DFT results

## ferroelectric orthorhombic (Pca2_1) HfO2 with 1.56% uncompensated oxygen vacancies (per O site), stress-free Hf32O63 cell, monodomain, 1 = long axis, 3 = polarization direction with fluorite as the nonpolar reference
r2SCAN+rVV10 results
remark: not checked against measurements
piezoelectric tensor component d33: -2.6 pm/V
piezoelectric tensor component d31: -2.2 pm/V
piezoelectric tensor component d32: -1.8 pm/V
piezoelectric tensor component d15: -2.2 pm/V
piezoelectric tensor component d24: 6.4 pm/V
thin-film piezoelectric coefficient d33,f along c, substrate-clamped: -3.88 pm/V

## polar Pca2₁ Hf0.5Zr0.5O2 containing Al on 6.25% of cation sites together with compensating O-site vacancies on 1.56% of O sites, cell and ions relaxed to zero stress, single Hf15Zr15Al2O63 SQS cell, single-domain state, 1 along the long axis, 3 along P measured from the fluorite phase
r2SCAN+rVV10 results
remark: not checked against measurements
piezoelectric tensor component d33: -1.9 pm/V
piezoelectric tensor component d31: -4.4 pm/V
piezoelectric tensor component d32: -2.5 pm/V
piezoelectric tensor component d15: -5.0 pm/V
piezoelectric tensor component d24: 13.4 pm/V
thin-film piezoelectric coefficient d33,f along c, substrate-clamped: -3.80 pm/V

## wurtzite AlN with Be on 4.17% of the cation sites and Zr on 4.17% of the cation sites, stress-free, one quasi-random Al44Be2Zr2N48 cell, single domain
HSE06 hybrid DFT results
remark: the same calculation in r2SCAN+rVV10 missed its lab check
piezoelectric tensor component d33: 6.6 pm/V
piezoelectric tensor component d31: -2.6 pm/V
piezoelectric tensor component d15: -2.6 pm/V
thin-film piezoelectric coefficient d33,f along c, substrate-clamped: 4.85 pm/V

## wurtzite Al0.75Sc0.25N with O on 12.5% of the anion sites and compensating vacancies on 4.17% of the cation sites, stress-free, one quasi-random Al34Sc12N42O6 cell, single domain
HSE06 hybrid DFT results
remark: the same calculation in r2SCAN+rVV10 missed its lab check
piezoelectric tensor component d33: 13.2 pm/V
piezoelectric tensor component d31: -4.7 pm/V
piezoelectric tensor component d15: -2.3 pm/V
thin-film piezoelectric coefficient d33,f along c, substrate-clamped: 8.48 pm/V

## Li and In co-doped wurtzite ZnO (16.7% and 16.7% of cation sites, respectively), zero stress, one Zn32Li8In8O48 special quasirandom structure (SQS), single-domain
r2SCAN meta-GGA results
remark: the same calculation in r2SCAN+rVV10 missed its lab check
piezoelectric tensor component d33: 39.7 pm/V
piezoelectric tensor component d31: -16.1 pm/V
piezoelectric tensor component d15: -14.5 pm/V
thin-film piezoelectric coefficient d33,f along c, substrate-clamped: 16.88 pm/V

## wurtzite-structure AlN alloyed with In at 16.7% cation-site occupancy, In atoms filling entire columns along c, Al40In8N48 periodic cell, no epitaxial constraint, relaxed lattice, free of domain walls
r2SCAN meta-GGA results
remark: the same calculation in r2SCAN+rVV10 missed its lab check
piezoelectric tensor component d33: 5.1 pm/V
piezoelectric tensor component d31: -2.2 pm/V
piezoelectric tensor component d15: -3.1 pm/V
thin-film piezoelectric coefficient d33,f along c, substrate-clamped: 3.87 pm/V

## Mg and Hf co-doped wurtzite AlN (16.7% and 16.7% of cation sites, respectively), zero stress, one Al32Mg8Hf8N48 special quasirandom structure (SQS), single-domain
r2SCAN+rVV10 results
remark: this method missed its lab check
piezoelectric tensor component d33: 16.5 pm/V
piezoelectric tensor component d31: -6.0 pm/V
piezoelectric tensor component d15: -2.8 pm/V
thin-film piezoelectric coefficient d33,f along c, substrate-clamped: 10.22 pm/V

## Be and Ge co-doped wurtzite AlN (12.5% and 12.5% of cation sites, respectively), zero stress, one Al36Be6Ge6N48 special quasirandom structure (SQS), single-domain
DFT-LDA results
remark: the same calculation in r2SCAN+rVV10 missed its lab check
piezoelectric tensor component d33: 5.2 pm/V
piezoelectric tensor component d31: -2.2 pm/V
piezoelectric tensor component d15: -2.9 pm/V
thin-film piezoelectric coefficient d33,f along c, substrate-clamped: 3.92 pm/V

## wurtzite Al0.83Sc0.17N with O on 6.25% of the anion sites and compensating vacancies on 2.08% of the cation sites, stress-free, one quasi-random Al39Sc8N45O3 cell, single domain
DFT (PBEsol) results
remark: the same calculation in r2SCAN+rVV10 missed its lab check
piezoelectric tensor component d33: 15.2 pm/V
piezoelectric tensor component d31: -5.5 pm/V
piezoelectric tensor component d15: -3.0 pm/V
thin-film piezoelectric coefficient d33,f along c, substrate-clamped: 9.74 pm/V

## polar orthorhombic (Pca21) ZrO2 with Ce on 12.5% of the cation sites, cell and ions relaxed to zero stress, single Zr28Ce4O64 SQS cell, single-domain state, 1 along the long axis, 3 along P measured from the fluorite phase
r2SCAN+rVV10 results
remark: not checked against measurements
piezoelectric tensor component d33: -3.4 pm/V
piezoelectric tensor component d31: -1.9 pm/V
piezoelectric tensor component d32: -2.9 pm/V
piezoelectric tensor component d15: -2.2 pm/V
piezoelectric tensor component d24: 9.1 pm/V
thin-film piezoelectric coefficient d33,f along c, substrate-clamped: -5.04 pm/V

## La,Al-codoped polar orthorhombic (Pca2_1) HfO2 with La on 6.25% and Al on 6.25% of the cation sites and compensating vacancies on 3.12% of the O sites, cell and ions relaxed to zero stress, single Hf28La2Al2O62 SQS cell, single-domain state, 1 along the long axis, 3 along P measured from the fluorite phase
r2SCAN meta-GGA results
remark: not checked against measurements; the polar phase is strongly distorted
piezoelectric tensor component d33: -2.6 pm/V
piezoelectric tensor component d31: -4.8 pm/V
piezoelectric tensor component d32: -3.2 pm/V
piezoelectric tensor component d15: -5.1 pm/V
piezoelectric tensor component d24: 11.2 pm/V
thin-film piezoelectric coefficient d33,f along c, substrate-clamped: -4.57 pm/V

## polar Pca2₁ ZrO2 containing Zn on 6.25% of cation sites together with compensating O-site vacancies on 3.12% of O sites, cell and ions relaxed to zero stress, single Zr30Zn2O62 SQS cell, single-domain state, 1 along the long axis, 3 along P measured from the fluorite phase
DFT-LDA results
remark: not checked against measurements
piezoelectric tensor component d33: -2.3 pm/V
piezoelectric tensor component d31: 3.5 pm/V
piezoelectric tensor component d32: -3.8 pm/V
piezoelectric tensor component d15: 2.6 pm/V
piezoelectric tensor component d24: 16.3 pm/V
thin-film piezoelectric coefficient d33,f along c, substrate-clamped: -2.56 pm/V

## Mg and Zr co-doped wurtzite AlN (25% and 25% of cation sites, respectively), zero stress, one Al24Mg12Zr12N48 special quasirandom structure (SQS), single-domain
DFT (PBEsol) results
remark: the same calculation in r2SCAN+rVV10 missed its lab check
piezoelectric tensor component d33: 65.0 pm/V
piezoelectric tensor component d31: -22.8 pm/V
piezoelectric tensor component d15: -2.9 pm/V
thin-film piezoelectric coefficient d33,f along c, substrate-clamped: 24.65 pm/V

## polar orthorhombic (Pca21) Hf0.5Zr0.5O2 with Ti on 9.38% of the cation sites, cell and ions relaxed to zero stress, single Zr15Hf14Ti3O64 SQS cell, single-domain state, 1 along the long axis, 3 along P measured from the fluorite phase
DFT (PBEsol) results
remark: not checked against measurements
piezoelectric tensor component d33: -3.8 pm/V
piezoelectric tensor component d31: -11.4 pm/V
piezoelectric tensor component d32: -3.2 pm/V
piezoelectric tensor component d15: -7.5 pm/V
piezoelectric tensor component d24: 6.9 pm/V
thin-film piezoelectric coefficient d33,f along c, substrate-clamped: -6.77 pm/V

## Al,Ce-codoped polar orthorhombic (Pca2_1) ZrO2 with Al on 6.25% and Ce on 3.12% of the cation sites and compensating vacancies on 1.56% of the O sites, cell and ions relaxed to zero stress, single Zr29Al2CeO63 SQS cell, single-domain state, 1 along the long axis, 3 along P measured from the fluorite phase
DFT (PBEsol) results
remark: not checked against measurements
piezoelectric tensor component d33: -3.3 pm/V
piezoelectric tensor component d31: -1.4 pm/V
piezoelectric tensor component d32: -3.1 pm/V
piezoelectric tensor component d15: -2.3 pm/V
piezoelectric tensor component d24: 11.8 pm/V
thin-film piezoelectric coefficient d33,f along c, substrate-clamped: -4.74 pm/V

## Ca and Hf co-doped wurtzite AlN (12.5% and 12.5% of cation sites, respectively), zero stress, one Al36Ca6Hf6N48 special quasirandom structure (SQS), single-domain
DFT (PBEsol) results
remark: the same calculation in r2SCAN+rVV10 missed its lab check
piezoelectric tensor component d33: 15.3 pm/V
piezoelectric tensor component d31: -5.9 pm/V
piezoelectric tensor component d15: -3.5 pm/V
thin-film piezoelectric coefficient d33,f along c, substrate-clamped: 9.20 pm/V

## lutetium-doped wurtzite GaN (41.7% of cation sites), zero stress, one Ga28Lu20N48 special quasirandom structure (SQS), single-domain
HSE06 hybrid DFT results
remark: the same calculation in r2SCAN+rVV10 missed its lab check
piezoelectric tensor component d33: 18.3 pm/V
piezoelectric tensor component d31: -7.4 pm/V
piezoelectric tensor component d15: -3.7 pm/V
thin-film piezoelectric coefficient d33,f along c, substrate-clamped: 9.30 pm/V

## As-doped wurtzite GaN (8.33% anion substitution), Ga48N44As4 periodic cell, no epitaxial constraint, relaxed lattice, free of domain walls
HSE06 hybrid DFT results
remark: the same calculation in r2SCAN+rVV10 missed its lab check
piezoelectric tensor component d33: 2.6 pm/V
piezoelectric tensor component d31: -1.2 pm/V
piezoelectric tensor component d15: -2.5 pm/V
thin-film piezoelectric coefficient d33,f along c, substrate-clamped: 1.98 pm/V

## polar orthorhombic (Pca21) Hf0.25Zr0.75O2 with Y on 12.5% of the cation sites and compensating vacancies on 3.12% of the O sites, stress-free, one quasi-random Zr21Hf7Y4O62 cell, single domain, axis 1 the long one and 3 along the polarization as counted from fluorite
DFT (PBEsol) results
remark: not checked against measurements; a more distorted form of the stress-free polar phase is lower
piezoelectric tensor component d33: -2.1 pm/V
piezoelectric tensor component d31: 2.8 pm/V
piezoelectric tensor component d32: -3.0 pm/V
piezoelectric tensor component d15: 3.7 pm/V
piezoelectric tensor component d24: 13.7 pm/V
thin-film piezoelectric coefficient d33,f along c, substrate-clamped: -2.26 pm/V

## wurtzite Al0.75Sc0.25N with Zn on 2.08% of the cation sites and O on 2.08% of the anion sites, stress-free, one quasi-random Al35Sc12ZnN47O cell, single domain
r2SCAN meta-GGA results
remark: the same calculation in r2SCAN+rVV10 missed its lab check
piezoelectric tensor component d33: 13.9 pm/V
piezoelectric tensor component d31: -5.2 pm/V
piezoelectric tensor component d15: -2.7 pm/V
thin-film piezoelectric coefficient d33,f along c, substrate-clamped: 8.63 pm/V

## La,Gd-codoped polar orthorhombic (Pca2_1) Hf0.5Zr0.5O2 with La on 3.12% and Gd on 3.12% of the cation sites and compensating vacancies on 1.56% of the O sites, cell and ions relaxed to zero stress, single Hf15Zr15LaGdO63 SQS cell, single-domain state, 1 along the long axis, 3 along P measured from the fluorite phase
r2SCAN meta-GGA results
remark: not checked against measurements
piezoelectric tensor component d33: -2.1 pm/V
piezoelectric tensor component d31: -3.0 pm/V
piezoelectric tensor component d32: -3.0 pm/V
piezoelectric tensor component d15: -3.4 pm/V
piezoelectric tensor component d24: 7.4 pm/V
thin-film piezoelectric coefficient d33,f along c, substrate-clamped: -3.95 pm/V

## Sr and Zr co-doped wurtzite AlN (4.17% and 4.17% of cation sites, respectively), zero stress, one Al44Sr2Zr2N48 special quasirandom structure (SQS), single-domain
DFT (PBEsol) results
remark: the same calculation in r2SCAN+rVV10 missed its lab check
piezoelectric tensor component d33: 8.3 pm/V
piezoelectric tensor component d31: -3.4 pm/V
piezoelectric tensor component d15: -3.9 pm/V
thin-film piezoelectric coefficient d33,f along c, substrate-clamped: 5.84 pm/V

## boron-doped wurtzite GaN (6.25% of cation sites), zero stress, one Ga45B3N48 special quasirandom structure (SQS), single-domain
HSE06 hybrid DFT results
remark: the same calculation in r2SCAN+rVV10 missed its lab check
piezoelectric tensor component d33: 2.2 pm/V
piezoelectric tensor component d31: -1.2 pm/V
piezoelectric tensor component d15: -2.4 pm/V
thin-film piezoelectric coefficient d33,f along c, substrate-clamped: 1.66 pm/V

## Zn and Hf co-doped wurtzite AlN (25% and 25% of cation sites, respectively), zero stress, one Al24Zn12Hf12N48 special quasirandom structure (SQS), single-domain
HSE06 hybrid DFT results
remark: the same calculation in r2SCAN+rVV10 missed its lab check
piezoelectric tensor component d33: 26.1 pm/V
piezoelectric tensor component d31: -9.0 pm/V
piezoelectric tensor component d15: -2.9 pm/V
thin-film piezoelectric coefficient d33,f along c, substrate-clamped: 14.50 pm/V